DFT results

rhombohedral Sc2MoAl3 (space group R-3m, #166), neutral Sc(Al), calculated in a cell of 24 atoms by MS-B86bl -> mean density of states in a window of roughly ±0.4 eV centred on E_F 0.780 states/eV per atom